Simulation summary

MnFeRhCl6 (P21212) / a study of an altermagnet's splitting in HSE06 (with r²SCAN+rVV10's k-mesh correction) (remark: from a coarse k-mesh) / average altermagnetic spin splitting (HSE06): 0.090 eV
BaMnRuH6 (Fdd2) / a study of an altermagnet's splitting in HSE06 (with r²SCAN's k-mesh correction) / average altermagnetic spin splitting (HSE06): 0.060 eV
Mn2SnO6 (P42/mnm) / a test of r²SCAN+rVV10's magnetic order (no splitting calculated) / average altermagnetic spin splitting (HSE06): 0.000 eV
LaMoO3 (Pnma) / a study of an altermagnet's splitting in HSE06 (with r²SCAN+U's k-mesh correction) / average altermagnetic spin splitting (HSE06): 0.010 eV